Task: estimate the r²SCAN+rVV10 result for Sc2S3 (space group Cm).
Answer: bulk modulus B0 68 GPa

Q: What does r2SCAN meta-GGA give for tetragonal Mo7TaGe16 (space group #139)?
A: The density is 9.19 g cm⁻³, the E_compound − E_competing phases is 57 meV/atom, the cohesive energy per atom is 4.66 eV per atom and the total DOS at the Fermi energy is 0.25 per eV per atom.

Q: What does r²SCAN+rVV10 give for tetragonal Co2Nd2KSi2 (space group #139)?
A: The ⟨γ⟩_Wulff is 0.59 J/m^2, the percentage area of the main crystallographic form in the equilibrium habit is 62 %, the flatness of the equilibrium crystal habit is 3.46, the crystal elongation from the Wulff construction is 1, the degree of sphericity of the equilibrium crystal habit is 0.72 and the 5 nm particle formation energy is -0.332 eV per atom.

Q: What does vdW-DF-cx give for monoclinic LiGe6BF10N6 (space group #4)?
A: The density is 3.61 g cm⁻³ and the E_compound − E_competing phases is 28 meV/atom.

Q: What does r2SCAN meta-GGA give for rhombohedral SrCa2OHF5 (space group #166)?
A: The total magnetic moment per atom is 0.00 μ_B/atom.

Q: What does r2SCAN meta-GGA give for Ni8Cu3Ga4Sn2Ge2 (space group Pm)?
A: The density is 8.38 g cm⁻³, the E_compound − E_competing phases is 49 meV/atom, the cohesive energy per atom is 4.15 eV per atom and the total DOS at the Fermi energy is 0.45 per eV per atom.

Q: What does r2SCAN meta-GGA give for the (20-21) surface plane of trigonal Zn11Li13N12 (space group #156)?
A: The specific surface energy is 0.92 J/m^2.

Task: estimate the the study of a defect (r²SCAN+rVV10, against HSE06's band edges, with one trapped carrier's self-interaction removed) result for an arsenic dopant on a selenium site (As_Se) in rhombohedral PrKSe2 (space group #166).
Answer: defect formation enthalpy at mid-gap EF under the growth conditions most favourable to the defect 1.03 eV

Q: What does r2SCAN meta-GGA give for rhombohedral W7Ba9O27 (space group #166)?
A: The shear modulus of elasticity is 70 GPa and the Young modulus is 178 GPa.

Q: What does r²SCAN+U give for tetragonal Ti6BaO12 (space group #87) (remark: the magnetic order is undecided)?
A: The highest magnetic moment on any atom is 0.33 μB, the magnetization is 0.10 T and the magnetic energy difference ΔE = E_other − EFM (lowest-energy other order) is 0.0 meV per magnetic atom.

Task: estimate the DFT (PBEsol) result for triclinic Sr3Ge2As4 (space group #2).
Answer: density 4.88 g cm⁻³ and E_compound − E_competing phases 20 meV/atom

Task: estimate the HSE06 hybrid DFT result for rhombohedral ordered BaTe0.5S0.5 (space group #166).
Answer: calculated energy band gap 2.33 eV